DFT results

Task: estimate the TASK result for an O vacancy with extra NH, near the a-HfO₂/a-In₂O₃ interface (2.4 Å into the amorphous In2O3 from interface 1) (remark: one site in one model; the glass itself may hold the carrier; the passivant doesn't stay bonded at the defect; includes a wider rearrangement of the stack; the same calculation in HSE06 missed its lab check).
Answer: +3/+2 CTL referenced to the VBM of amorphous In₂O₃ 0.58 eV and +2/0 CTL referenced to the VBM of amorphous In₂O₃ 1.12 eV